First-principles data

tetragonal MgNi4P3 (P4/mmm)
functional: r2SCAN meta-GGA
free-carrier plasma frequency: 4.82 eV
vF,rms: 4.65 ×10⁵ m/s
product of electrical resistivity ρ and carrier mean free path λ: 10.3 ×10⁻¹⁶ Ω m²
plasma frequency along the direction where it is lowest: 3.86 eV
maximum plasma energy ħω_p: 5.23 eV
ρλ product along the best axis: 8.90 ×10⁻¹⁶ Ω m²

orthorhombic TaNiTe2 (Pmna)
functional: r2SCAN+rVV10
free-carrier plasma frequency: 1.98 eV
vF,rms: 2.90 ×10⁵ m/s
product of electrical resistivity ρ and carrier mean free path λ: 38.9 ×10⁻¹⁶ Ω m²
plasma frequency along the direction where it is lowest: 1.13 eV
maximum plasma energy ħω_p: 2.96 eV
ρλ product along the best axis: 18.6 ×10⁻¹⁶ Ω m²

monoclinic K2PaPuSe4 (P2/m)
functional: r2SCAN+rVV10
free-carrier plasma frequency: 0.73 eV
vF,rms: 0.99 ×10⁵ m/s
product of electrical resistivity ρ and carrier mean free path λ: 103 ×10⁻¹⁶ Ω m²
plasma frequency along the direction where it is lowest: 0.50 eV
maximum plasma energy ħω_p: 0.92 eV
ρλ product along the best axis: 65.7 ×10⁻¹⁶ Ω m²

tetragonal La2Rh4AsP3 (P-4m2)
functional: r2SCAN meta-GGA
free-carrier plasma frequency: 3.18 eV
vF,rms: 3.49 ×10⁵ m/s
product of electrical resistivity ρ and carrier mean free path λ: 18.5 ×10⁻¹⁶ Ω m²
plasma frequency along the direction where it is lowest: 1.80 eV
maximum plasma energy ħω_p: 3.69 eV
ρλ product along the best axis: 14.0 ×10⁻¹⁶ Ω m²

tetragonal Y2Pd4Ga3Al (P-4m2)
functional: r2SCAN meta-GGA
free-carrier plasma frequency: 4.53 eV
vF,rms: 5.01 ×10⁵ m/s
product of electrical resistivity ρ and carrier mean free path λ: 12.8 ×10⁻¹⁶ Ω m²
plasma frequency along the direction where it is lowest: 3.12 eV
maximum plasma energy ħω_p: 5.09 eV
ρλ product along the best axis: 9.93 ×10⁻¹⁶ Ω m²

cubic Cu2P (Fm-3m)
functional: r2SCAN meta-GGA
free-carrier plasma frequency: 7.04 eV
vF,rms: 8.19 ×10⁵ m/s
product of electrical resistivity ρ and carrier mean free path λ: 8.23 ×10⁻¹⁶ Ω m²

orthorhombic Sc3CoAu (Fmmm)
functional: r2SCAN meta-GGA
free-carrier plasma frequency: 2.38 eV
vF,rms: 2.58 ×10⁵ m/s
product of electrical resistivity ρ and carrier mean free path λ: 24.3 ×10⁻¹⁶ Ω m²
plasma frequency along the direction where it is lowest: 1.82 eV
maximum plasma energy ħω_p: 2.79 eV
ρλ product along the best axis: 20.9 ×10⁻¹⁶ Ω m²

orthorhombic Ba2Cu5Al5 (Amm2)
functional: r2SCAN meta-GGA
free-carrier plasma frequency: 2.74 eV
vF,rms: 4.16 ×10⁵ m/s
product of electrical resistivity ρ and carrier mean free path λ: 29.0 ×10⁻¹⁶ Ω m²
plasma frequency along the direction where it is lowest: 2.60 eV
maximum plasma energy ħω_p: 2.82 eV
ρλ product along the best axis: 27.8 ×10⁻¹⁶ Ω m²

tetragonal Ca5PdPt4 (P4/mmm)
functional: r2SCAN meta-GGA
free-carrier plasma frequency: 3.55 eV
vF,rms: 7.15 ×10⁵ m/s
product of electrical resistivity ρ and carrier mean free path λ: 30.3 ×10⁻¹⁶ Ω m²
plasma frequency along the direction where it is lowest: 3.30 eV
maximum plasma energy ħω_p: 4.00 eV
ρλ product along the best axis: 27.2 ×10⁻¹⁶ Ω m²

orthorhombic Ca3Pd2Sb3 (Cmcm)
functional: r2SCAN meta-GGA
free-carrier plasma frequency: 2.66 eV
vF,rms: 5.08 ×10⁵ m/s
product of electrical resistivity ρ and carrier mean free path λ: 37.6 ×10⁻¹⁶ Ω m²
plasma frequency along the direction where it is lowest: 2.01 eV
maximum plasma energy ħω_p: 3.24 eV
ρλ product along the best axis: 27.2 ×10⁻¹⁶ Ω m²

Sr2Cu4SnGe3 (P-4m2)
functional: r2SCAN meta-GGA
free-carrier plasma frequency: 5.40 eV
vF,rms: 7.62 ×10⁵ m/s
product of electrical resistivity ρ and carrier mean free path λ: 13.1 ×10⁻¹⁶ Ω m²
plasma frequency along the direction where it is lowest: 4.60 eV
maximum plasma energy ħω_p: 5.77 eV
ρλ product along the best axis: 11.4 ×10⁻¹⁶ Ω m²

orthorhombic Ca6MgNi2 (Immm)
functional: r2SCAN meta-GGA
free-carrier plasma frequency: 2.52 eV
vF,rms: 3.18 ×10⁵ m/s
product of electrical resistivity ρ and carrier mean free path λ: 26.6 ×10⁻¹⁶ Ω m²
plasma frequency along the direction where it is lowest: 2.43 eV
maximum plasma energy ħω_p: 2.66 eV
ρλ product along the best axis: 24.1 ×10⁻¹⁶ Ω m²

trigonal Ag2CrO2 (P-3m1)
functional: r2SCAN+U
free-carrier plasma frequency: 3.85 eV
vF,rms: 4.80 ×10⁵ m/s
product of electrical resistivity ρ and carrier mean free path λ: 22.3 ×10⁻¹⁶ Ω m²
plasma frequency along the direction where it is lowest: 2.17 eV
maximum plasma energy ħω_p: 4.45 eV
ρλ product along the best axis: 20.6 ×10⁻¹⁶ Ω m²

Y4CuAg (P4/mmm)
functional: r2SCAN meta-GGA
free-carrier plasma frequency: 2.71 eV
vF,rms: 3.13 ×10⁵ m/s
product of electrical resistivity ρ and carrier mean free path λ: 24.6 ×10⁻¹⁶ Ω m²
plasma frequency along the direction where it is lowest: 1.58 eV
maximum plasma energy ħω_p: 3.12 eV
ρλ product along the best axis: 19.6 ×10⁻¹⁶ Ω m²

orthorhombic Sr3Pt4As4 (Immm)
functional: r2SCAN meta-GGA
free-carrier plasma frequency: 3.45 eV
vF,rms: 6.02 ×10⁵ m/s
product of electrical resistivity ρ and carrier mean free path λ: 26.7 ×10⁻¹⁶ Ω m²
plasma frequency along the direction where it is lowest: 2.41 eV
maximum plasma energy ħω_p: 4.34 eV
ρλ product along the best axis: 19.0 ×10⁻¹⁶ Ω m²

monoclinic Pu2Ru2CP2 (C2/m)
functional: r2SCAN meta-GGA
free-carrier plasma frequency: 1.75 eV
vF,rms: 1.75 ×10⁵ m/s
product of electrical resistivity ρ and carrier mean free path λ: 31.0 ×10⁻¹⁶ Ω m²
plasma frequency along the direction where it is lowest: 1.32 eV
maximum plasma energy ħω_p: 2.31 eV
ρλ product along the best axis: 18.7 ×10⁻¹⁶ Ω m²

Hf3ZrRu2 (P4/mmm)
functional: r2SCAN meta-GGA
free-carrier plasma frequency: 4.12 eV
vF,rms: 4.65 ×10⁵ m/s
product of electrical resistivity ρ and carrier mean free path λ: 14.2 ×10⁻¹⁶ Ω m²
plasma frequency along the direction where it is lowest: 3.40 eV
maximum plasma energy ħω_p: 4.43 eV
ρλ product along the best axis: 12.3 ×10⁻¹⁶ Ω m²

hexagonal CaFe3Ge2 (P63/mmc)
functional: r2SCAN meta-GGA
free-carrier plasma frequency: 4.37 eV
vF,rms: 4.43 ×10⁵ m/s
product of electrical resistivity ρ and carrier mean free path λ: 14.0 ×10⁻¹⁶ Ω m²
plasma frequency along the direction where it is lowest: 3.06 eV
maximum plasma energy ħω_p: 4.89 eV
ρλ product along the best axis: 11.6 ×10⁻¹⁶ Ω m²

orthorhombic HfNiAs (Pnma)
functional: r2SCAN meta-GGA
free-carrier plasma frequency: 2.87 eV
vF,rms: 3.31 ×10⁵ m/s
product of electrical resistivity ρ and carrier mean free path λ: 20.5 ×10⁻¹⁶ Ω m²
plasma frequency along the direction where it is lowest: 2.50 eV
maximum plasma energy ħω_p: 3.41 eV
ρλ product along the best axis: 14.5 ×10⁻¹⁶ Ω m²

monoclinic HfZrTiPd4As4 (Pm)
functional: r2SCAN meta-GGA
free-carrier plasma frequency: 1.04 eV
vF,rms: 2.42 ×10⁵ m/s
product of electrical resistivity ρ and carrier mean free path λ: 119 ×10⁻¹⁶ Ω m²
plasma frequency along the direction where it is lowest: 0.82 eV
maximum plasma energy ħω_p: 1.16 eV
ρλ product along the best axis: 92.7 ×10⁻¹⁶ Ω m²

ScMgNi (Cmcm)
functional: r2SCAN meta-GGA
free-carrier plasma frequency: 4.45 eV
vF,rms: 4.74 ×10⁵ m/s
product of electrical resistivity ρ and carrier mean free path λ: 12.7 ×10⁻¹⁶ Ω m²
plasma frequency along the direction where it is lowest: 4.14 eV
maximum plasma energy ħω_p: 4.78 eV
ρλ product along the best axis: 11.6 ×10⁻¹⁶ Ω m²

triclinic Cu8Au2Ga (P-1)
functional: r2SCAN meta-GGA
free-carrier plasma frequency: 7.49 eV
vF,rms: 9.83 ×10⁵ m/s
product of electrical resistivity ρ and carrier mean free path λ: 8.88 ×10⁻¹⁶ Ω m²
plasma frequency along the direction where it is lowest: 7.09 eV
maximum plasma energy ħω_p: 7.80 eV
ρλ product along the best axis: 8.06 ×10⁻¹⁶ Ω m²

tetragonal Fe2PtGe (P4/mmm)
functional: r2SCAN meta-GGA
free-carrier plasma frequency: 5.65 eV
vF,rms: 5.35 ×10⁵ m/s
product of electrical resistivity ρ and carrier mean free path λ: 9.95 ×10⁻¹⁶ Ω m²
plasma frequency along the direction where it is lowest: 4.67 eV
maximum plasma energy ħω_p: 6.09 eV
ρλ product along the best axis: 9.19 ×10⁻¹⁶ Ω m²

tetragonal BaMg2RhIn (P4/mmm)
functional: r2SCAN meta-GGA
free-carrier plasma frequency: 3.16 eV
vF,rms: 4.52 ×10⁵ m/s
product of electrical resistivity ρ and carrier mean free path λ: 24.9 ×10⁻¹⁶ Ω m²
plasma frequency along the direction where it is lowest: 2.98 eV
maximum plasma energy ħω_p: 3.49 eV
ρλ product along the best axis: 20.2 ×10⁻¹⁶ Ω m²

orthorhombic Sr3Mg4Ge4 (Immm)
functional: r2SCAN meta-GGA
free-carrier plasma frequency: 1.01 eV
vF,rms: 3.07 ×10⁵ m/s
product of electrical resistivity ρ and carrier mean free path λ: 165 ×10⁻¹⁶ Ω m²
plasma frequency along the direction where it is lowest: 0.50 eV
maximum plasma energy ħω_p: 1.44 eV
ρλ product along the best axis: 95.7 ×10⁻¹⁶ Ω m²

tetragonal Ca2Rh3IrGa4 (P-4m2)
functional: r2SCAN meta-GGA
free-carrier plasma frequency: 3.64 eV
vF,rms: 5.24 ×10⁵ m/s
product of electrical resistivity ρ and carrier mean free path λ: 20.2 ×10⁻¹⁶ Ω m²
plasma frequency along the direction where it is lowest: 2.57 eV
maximum plasma energy ħω_p: 4.07 eV
ρλ product along the best axis: 16.4 ×10⁻¹⁶ Ω m²

Y3Cu4Ge2 (P-62m)
functional: r2SCAN meta-GGA
free-carrier plasma frequency: 3.83 eV
vF,rms: 4.72 ×10⁵ m/s
product of electrical resistivity ρ and carrier mean free path λ: 16.6 ×10⁻¹⁶ Ω m²
plasma frequency along the direction where it is lowest: 3.53 eV
maximum plasma energy ħω_p: 4.37 eV
ρλ product along the best axis: 11.6 ×10⁻¹⁶ Ω m²

cubic HoMg (Pm-3m)
functional: r2SCAN meta-GGA
free-carrier plasma frequency: 4.30 eV
vF,rms: 4.03 ×10⁵ m/s
product of electrical resistivity ρ and carrier mean free path λ: 11.4 ×10⁻¹⁶ Ω m²

orthorhombic Sr4NiSn8 (Pmm2)
functional: r2SCAN meta-GGA
free-carrier plasma frequency: 3.35 eV
vF,rms: 4.90 ×10⁵ m/s
product of electrical resistivity ρ and carrier mean free path λ: 23.3 ×10⁻¹⁶ Ω m²
plasma frequency along the direction where it is lowest: 1.21 eV
maximum plasma energy ħω_p: 4.26 eV
ρλ product along the best axis: 14.7 ×10⁻¹⁶ Ω m²

tetragonal LaMg2In2 (P4/nmm)
functional: r2SCAN meta-GGA
free-carrier plasma frequency: 3.71 eV
vF,rms: 6.27 ×10⁵ m/s
product of electrical resistivity ρ and carrier mean free path λ: 24.6 ×10⁻¹⁶ Ω m²
plasma frequency along the direction where it is lowest: 2.29 eV
maximum plasma energy ħω_p: 4.24 eV
ρλ product along the best axis: 19.5 ×10⁻¹⁶ Ω m²

rhombohedral YScS2 (R3m)
functional: r2SCAN meta-GGA
free-carrier plasma frequency: 1.82 eV
vF,rms: 3.45 ×10⁵ m/s
product of electrical resistivity ρ and carrier mean free path λ: 53.7 ×10⁻¹⁶ Ω m²
plasma frequency along the direction where it is lowest: 1.43 eV
maximum plasma energy ħω_p: 1.99 eV
ρλ product along the best axis: 45.8 ×10⁻¹⁶ Ω m²

orthorhombic Sr2GaSnTe5 (Cmc21)
functional: r2SCAN+rVV10
free-carrier plasma frequency: 1.77 eV
vF,rms: 3.20 ×10⁵ m/s
product of electrical resistivity ρ and carrier mean free path λ: 56.0 ×10⁻¹⁶ Ω m²
plasma frequency along the direction where it is lowest: 0.71 eV
maximum plasma energy ħω_p: 2.12 eV
ρλ product along the best axis: 35.9 ×10⁻¹⁶ Ω m²